Computed values

(111)-oriented silicon in which every top surface atom carries one H atom, etch step (*Si)GeF3 + H2O(g) → *SiH + GeF3(OH)(g) (H2O breaking the last Ge-Si back bond), in-plane cell area of 1.15 nm²; r2SCAN+rVV10; Δμ_⊥ per cell (initial surface → TS, outward positive) 0.25 e Å; charge q on the reacting Si at the TS geometry by Hirshfeld partitioning 0.02 e; charge q on the reacting Ge at the TS geometry by Hirshfeld partitioning 0.60 e; charge q on the reacting O at the TS geometry by Hirshfeld partitioning -0.23 e; charge q on the reacting H at the TS geometry by Hirshfeld partitioning 0.02 e; post-reaction outward dipole of the simulation cell minus that of the pre-reaction surface (any gas-phase product excluded) 0.58 e Å
amorphous SiO₂ surface bearing 4.1 OH per square nanometer, etch step (*O)Si(OH)3 + H2O(g) → *OH + Si(OH)4(g) (H2O breaking the last Si-O back bond, with a neighbouring group of the surface as the proton's relay; once the site has reacted with 2 H2O), reaction site: Si, initial bonds to O: 1.61, 1.61, 1.63 and 1.65 Å, bond broken: 1.63 Å, cell area: 1.45 nm²; r2SCAN+rVV10 (remark: one patch of a glass that a learned potential made; one site of one small amorphous model; the surface is metastable, as it has a lower form); post-reaction outward dipole of the simulation cell minus that of the pre-reaction surface (any gas-phase product excluded) -0.36 e Å